tetragonal Pb₂Zr [I4/mcm, No. 140], (211) surface; r2SCAN; surface energy per unit area 0.85 J/m^2
orthorhombic Hf₅BiSi₅BO₂₄ [Imm2, No. 44], (010) surface; r²SCAN+rVV10; surface energy per unit area 1.29 J/m^2
triclinic ordered NaBa₁.₅Sr₁.₅CaB₃N₆ [P-1, No. 2], (01-1) surface; r2SCAN (remark: may be polar); surface energy per unit area 1.20 J/m^2
monoclinic V₆O₁₃ [C2/m, No. 12], (001) surface; r2SCAN; surface energy per unit area 0.40 J/m^2
trigonal NbCsTeO₆ [P312, No. 149], (11-22) surface; r2SCAN; surface energy per unit area 0.46 J/m^2
tetragonal BiNa₇S₂ [I4₁md, No. 109], (112) surface; r²SCAN+rVV10 (remark: perhaps lowered by a distortion); surface energy per unit area 0.43 J/m^2
orthorhombic BeB₂ON₂ [Cmc2₁, No. 36], (310) surface; r2SCAN; surface energy per unit area 1.18 J/m^2
monoclinic SnNa₃Ge₂P₃ [Cm, No. 8], (001) surface; r2SCAN; surface energy per unit area 0.48 J/m^2
rhombohedral Gd₂NH [R-3m, No. 166], (10-14) surface; r2SCAN; surface energy per unit area 0.91 J/m^2
orthorhombic Ag₂SiO₃ [P2₁2₁2₁, No. 19], (010) surface; r2SCAN; surface energy per unit area 0.81 J/m^2
Cu6Ge [R-3m], (01-15) surface; r2SCAN; surface energy per unit area 1.50 J/m^2
orthorhombic ordered InSb₀.₅As₀.₅ [P2₁2₁2₁, No. 19], (010) surface; r²SCAN+rVV10 (remark: perhaps lowered by a distortion); surface energy per unit area 0.45 J/m^2
hexagonal GaAuO₂ [P6₃/mmc, No. 194], (20-21) surface; r2SCAN (remark: may be polar); surface energy per unit area 1.03 J/m^2
trigonal Al₃Ir₃Os₃ZrHf₂ [P3m1, No. 156], (11-21) surface; r2SCAN (remark: may be polar); surface energy per unit area 2.83 J/m^2
orthorhombic SnTaTi₆O [Pmn2₁, No. 31], (201) surface; r2SCAN; surface energy per unit area 2.03 J/m^2
orthorhombic MgSiAs₂ [Pna2₁, No. 33], (100) surface; r2SCAN; surface energy per unit area 0.66 J/m^2
Zr6GeSb [P-4], (310) surface; r2SCAN; surface energy per unit area 1.63 J/m^2
orthorhombic Fe₂MnB [Pnma, No. 62], (111) surface; r2SCAN; surface energy per unit area 2.57 J/m^2
hexagonal Ir₃Hf₅B [P6₃/mcm, No. 193], (21-31) surface; PBEsol; surface energy per unit area 2.13 J/m^2
monoclinic InLa₄RbTe₄ [P2/m, No. 10], (113) surface; PBEsol; surface energy per unit area 0.43 J/m^2
triclinic InPtSi₄P₃ [P1, No. 1], (1-10) surface; PBEsol (remark: may be polar); surface energy per unit area 1.00 J/m^2
Li8ThO6 [R-3], (10-11) surface; r2SCAN; surface energy per unit area 0.84 J/m^2
PaOI3 [C2/m], (30-2) surface; r²SCAN+rVV10; surface energy per unit area 0.12 J/m^2
tetragonal MgLiNaGeSe₄ [I-4, No. 82], (101) surface; r²SCAN+rVV10 (remark: may be polar); surface energy per unit area 0.49 J/m^2
hexagonal Pb₃LiSiSe₄Cl₃ [P6₃, No. 173], (21-31) surface; r2SCAN; surface energy per unit area 0.27 J/m^2
Co19Si8B4 [C2], (100) surface; r2SCAN; surface energy per unit area 2.55 J/m^2
tetragonal Ge₂SiP₄ [I-42m, No. 121], (100) surface; r2SCAN; surface energy per unit area 0.73 J/m^2
triclinic NbBi₂AgTe₂O₁₀ [P-1, No. 2], (11-1) surface; r2SCAN; surface energy per unit area 0.39 J/m^2
tetragonal AlZn₂NaTe₄ [I-4, No. 82], (103) surface; r2SCAN; surface energy per unit area 0.31 J/m^2
rhombohedral ordered Cd₀.₈Zn₀.₂Se [R3m, No. 160], (11-23) surface; r²SCAN+rVV10; surface energy per unit area 0.55 J/m^2
monoclinic Al₄ScY₃O₁₂ [Pm, No. 6], (12-1) surface; r2SCAN; surface energy per unit area 1.61 J/m^2
HfTiN [Pmn21], (111) surface; r2SCAN; surface energy per unit area 2.24 J/m^2